DFT (r2SCAN) predicts that TiTaW₂ [F4̄3m] has a stiffness matrix element C11 of 339 GPa, a stiffness matrix element C12 of 178 GPa and a stiffness matrix element C44 of 77.6 GPa.
DFT (r2SCAN) gives MgTiIr₂ [Fm3̄m] a stiffness matrix element C11 of 372 GPa, a stiffness matrix element C12 of 137 GPa and a stiffness matrix element C44 of 133 GPa.
r2SCAN+rVV10 predicts that Cu(AsF6)2 [P-1] has a stiffness matrix element C24 of 2.3 GPa, a stiffness matrix element C25 of -0.6 GPa, a stiffness matrix element C26 of 10.1 GPa, a stiffness matrix element C34 of 1.6 GPa, a stiffness matrix element C35 of 1.0 GPa and a stiffness matrix element C36 of -2.9 GPa.
DFT (r2SCAN) gives Nb₈Zn [I4/mmm] a stiffness matrix element C11 of 195 GPa, a stiffness matrix element C12 of 183 GPa, a stiffness matrix element C13 of 134 GPa, a stiffness matrix element C33 of 235 GPa, a stiffness matrix element C44 of 36.5 GPa and a stiffness matrix element C66 of 18.9 GPa.
DFT (r2SCAN) gives CaY2Co [C2/m] a stiffness matrix element C44 of 16.2 GPa, a stiffness matrix element C55 of 18.0 GPa, a stiffness matrix element C66 of 17.7 GPa, a stiffness matrix element C15 of 7.4 GPa, a stiffness matrix element C25 of 0.7 GPa and a stiffness matrix element C35 of 1.2 GPa.
DFT (r2SCAN) gives La2Ni3CuGe4 [P-4m2] a stiffness matrix element C11 of 206 GPa, a stiffness matrix element C12 of 52.8 GPa, a stiffness matrix element C13 of 89.6 GPa, a stiffness matrix element C33 of 176 GPa, a stiffness matrix element C44 of 70.3 GPa and a stiffness matrix element C66 of 43.2 GPa.
DFT (r2SCAN) gives Ba₂B₂O₅ [P2₁/c] a stiffness matrix element C46 of -3.4 GPa.
r2SCAN+rVV10 gives Y₈SbAs₃Te₄ [R3̄m] a stiffness matrix element C11 of 130 GPa, a stiffness matrix element C12 of 35.8 GPa, a stiffness matrix element C13 of 50.8 GPa, a stiffness matrix element C33 of 111 GPa, a stiffness matrix element C44 of 60.0 GPa and a stiffness matrix element C14 of -21.8 GPa.
DFT (r2SCAN) gives YAg₃Sc₂S₆ [C2/m] a stiffness matrix element C46 of 13.5 GPa.
DFT (r2SCAN) gives Ti3O5(SeO3) [P1] a stiffness matrix element C11 of 108 GPa, a stiffness matrix element C12 of 80.4 GPa, a stiffness matrix element C13 of 41.9 GPa, a stiffness matrix element C22 of 213 GPa, a stiffness matrix element C23 of 62.3 GPa and a stiffness matrix element C33 of 148 GPa.
r2SCAN+rVV10 gives Mn₂ZrTe₄ [C2/m] a stiffness matrix element C11 of 81.0 GPa, a stiffness matrix element C12 of 32.8 GPa, a stiffness matrix element C13 of 30.8 GPa, a stiffness matrix element C22 of 76.4 GPa, a stiffness matrix element C23 of 21.5 GPa and a stiffness matrix element C33 of 93.3 GPa.
DFT (r2SCAN) gives GaSbO₄ [Cmmm] a stiffness matrix element C11 of 549 GPa, a stiffness matrix element C12 of 22.4 GPa, a stiffness matrix element C13 of 124 GPa, a stiffness matrix element C22 of 308 GPa, a stiffness matrix element C23 of 172 GPa and a stiffness matrix element C33 of 481 GPa.